PbAl4Sb4S (R3m); HISS (remark: without LO-TO splitting); top zone-centre optical mode 439 cm-1